Simulation summary

1. ClLiNa$_{6}$Se$_{3}$ (P6$_{3}$mc): r²SCAN+rVV10 ΔH$_{f}$ -1.38 eV/atom
2. AgMgSc (P4/nmm): DFT-r2SCAN shear modulus G 35 GPa, E-modulus 87 GPa
3. Zr4Se9S3 (Pm), gap: HSE06, wavelength: 589, thickness: 500: r²SCAN+rVV10 with independent particles and HSE06's gap, at long wavelengths index of refraction n(λ → ∞) at the independent-particle level 3.06, Δn(ω→0) in the IPA 0.661
4. As$_{2}$BaPt (Cmcm): r²SCAN+rVV10 bulk modulus B$_{0}$ 62 GPa
5. Bi$_{2}$MnZr$_{6}$ (P$\bar{6}$2m): DFT-r2SCAN average volume per atom 22.7 Å^3/atom
6. Li3Ru4O9 (C2/m): DFT-HSE06 calculated electronic band gap 0.00 eV
7. double perovskite Cs2NaScCl6 (No. 225): r²SCAN+rVV10 mass density 3.22 g/cm^3, E$_{compound}$ − E$_{competing}$ phases -29 meV atom⁻¹, atomisation energy per atom 3.96 eV/atom
8. CoAuCl3 (R-3c): DFT-r2SCAN average volume per atom 20.3 Å^3/atom